Compound	Space group	Case	Method	Remark	Result	expt.
PdV<sub>5</sub>	P4/mmm	-	LDA	doubtful: it includes the strain energy of another functional's geometry	formation energy from the elements -0.07 eV atom⁻¹	-
AlCu<sub>4</sub>Ni<sub>2</sub>	R3m	biaxially strained by -1.6% in the (0001) plane	r2SCAN	-	net spin moment 0.08 Bohr magnetons per atom	-
AsS<sub>4</sub>Sc<sub>4</sub>	C2/m	+1.5% [100] uniaxial strain	r2SCAN	-	longest Sc–X distance (X = first-shell neighbor) 2.701 Å; average transverse strain -0.321 %	-
PtSSe	Pm	ordered, space group Pm, 46% unlike pairs	LDA	doubtful: it includes the strain energy of another functional's geometry	formation energy from the elements -0.40 eV atom⁻¹	-
Hg<sub>7</sub>MgS<sub>4</sub>Se<sub>4</sub>	P3m1	-	r²SCANh	-	theoretical minimum direct energy gap 0.202 eV	-
Pb3HgSe4	P1	-	PBEsol	-	theoretical minimum direct energy gap 0.266 eV	-
Al<sub>2</sub>Au<sub>2</sub>SeTe<sub>3</sub>	C2	-	r2SCAN	-	average nearest-neighbor distance at the 4-coordinate Au site 2.724 Å	-
Mo<sub>3</sub>S<sub>7</sub>SeV	Cm	-	r²SCAN+D3(BJ)	-	cell volume per atom 17.9 Å^3/atom	-
Cr<sub>4</sub>HfTi	Pmma	[100] axis strained by -4.5%, remaining dimensions unchanged	r²SCAN+rVV10	-	electronic density of states near the Fermi level (within about 0.4 eV) 0.606 states/eV per atom; E(ε) − E(0) 29.03 meV atom⁻¹; axial stress under uniaxial loading (tensile positive) -15.37 GPa	-
CoCuTi<sub>2</sub>	P4/mmm	in the unit cell of Ti<sub>2</sub>CoAu	PBEsol	doubtful: it relaxed to a cell whose proportions differ from the given one's by over 8%	electronic density of states near the Fermi level (within about 0.2 eV) 1.345 states/eV per atom; average electron speed at the Fermi level 2.231 10⁵ m/s; DOS spin polarization near E<sub>F</sub> 20.92 %; largest atomic spin magnetic moment 0.528 μB	-
BaSbAs2	C2/m	at 4 GPa	SG4	-	electronic density of states near the Fermi level (within about 0.2 eV) 0.184 states/eV per atom	-
Ag<sub>5</sub>F<sub>4</sub>I	I4/m	-	PBEsol	-	reflectivity R(λ = 589 nm) 25.20 %; optical constant n at 589 nm 2.967; 589 nm extinction coefficient 0.361; optical constant n at 193 nm 1.528; 193 nm extinction coefficient 0.888	-
Eu<sub>3</sub>GaSbSn<sub>2</sub>	Cmce	-	PBE+U	-	lattice constant a 20.40 Å; unit-cell parameter b 6.880 Å; c lattice constant 13.57 Å	-
Cr3Ru	Cmcm	-	MS1	doubtful	electronic density of states near the Fermi level (within about 0.2 eV) 0.666 states/eV per atom; DOS spin polarization near E<sub>F</sub> 54.06 %; largest atomic spin magnetic moment 1.759 μB	-
Cd<sub>2</sub>STe	P4/mmm	-	r2SCAN	-	cell volume per atom 24.5 Å^3/atom	-
Sr3Sn2GeF18	R32	-	PBEsol	-	median energy of optical excitations 13.17 eV	-
InSbSe<sub>4</sub>	P1	-	rVV10	-	formation energy from the elements -0.22 eV atom⁻¹	-
La<sub>2</sub>Pt<sub>3</sub>RhSn<sub>4</sub>	P-4m2	at p = 6 GPa	PET-OMat-S (machine-learned potential)	-	cell volume per atom 21.7 Å^3/atom	-
AsGa<sub>6</sub>Sb<sub>5</sub>	C222	-	PBEsol	-	cell volume per atom 27.5 Å^3/atom	-
Hg<sub>3</sub>S<sub>5</sub>Zn<sub>2</sub>	R3m	-	Stillinger-Weber (force field)	-	lowest q = 0 optical phonon frequency ν<sub>opt</sub> (minus sign if imaginary) 34.23 cm-1	-
CdF<sub>6</sub>Rb<sub>2</sub>Zn	Fm-3m	-	HSE06	doubtful	hole eff. mass (directional harmonic avg.) 1.033 m_e	-
Cu<sub>2</sub>GeSe<sub>3</sub>	Cm	in the unit cell of Cu<sub>2</sub>GeS<sub>3</sub>	HSE12	-	theoretical VBM–CBM gap 0.00 eV	unstrained Cu2GeSe3 (diamond type): band gap 0.8 eV
Cs<sub>3</sub>NiO<sub>2</sub>	P4<sub>2</sub>/mnm	-	r2SCAN	-	electronic density of states near the Fermi level (within about 0.4 eV) 0.464 states/eV per atom; DOS spin polarization near E<sub>F</sub> -99.93 %; largest atomic spin magnetic moment 0.800 μB	-
Mg2Cd3InCu2	C222	-	vdW-DF-C09	-	cell volume per atom 18.0 Å^3/atom	-